DFT results

At the DFT-LDA level, zirconium monotelluride (ZrTe) [P-6m2] shows a density of electronic states g(E) within roughly 0.2 eV on either side of the Fermi level of 0.149 states/eV per atom.
At the HSE06 hybrid DFT level, SrMg2P2O8 [R-3] (on the lattice of BaMg2P2O8) shows a calculated E_g^dir of 7.045 eV.
According to DFT (PBEsol), BaSrAgBi [F-43m] has a Voigt–Reuss–Hill shear modulus of 19.35 GPa, a VRH-averaged elastic modulus E of 48.64 GPa, a single-crystal elastic constant C11 of 62.16 GPa, a single-crystal elastic constant C12 of 18.94 GPa, a single-crystal elastic constant C44 of 17.97 GPa and a Poisson's ratio ν_H in the Hill approximation of 0.257.
At the WC level, TaIr [Cmcm] shows a density of electronic states g(E) within roughly 0.2 eV on either side of the Fermi level of 0.596 states/eV per atom and a Fermi velocity averaged over the Fermi surface of 3.938 10⁵ m/s.
At the OFR2 level, YNb2Ru3 [P4/mmm] shows a density of electronic states g(E) within roughly 0.2 eV on either side of the Fermi level of 0.908 states/eV per atom.
At the r2SCAN meta-GGA level, InAuZrCl6 [P3m1] shows an average electronic part of the relative permittivity of 3.606 and an orientationally averaged refractive index in the long-wavelength limit of 1.899.
At the r2SCAN meta-GGA level, Mg5SSeTe3 [R3m] (uniaxial [0001] strain of -0.8%) shows an ε(0) of 7.3.
According to DFT (PBEsol), ordered NbAs0.4P0.6 [P-6m2] has a single-crystal elastic constant C33 of 391.1 GPa, a single-crystal elastic constant C44 of 191.8 GPa, a Poisson's ratio ν_H in the Hill approximation of 0.245, a v_L (polycrystal) of 6.878 km/s, a polycrystalline transverse sound velocity of 3.995 km/s and a Debye temperature derived from elastic moduli of 521.8 K.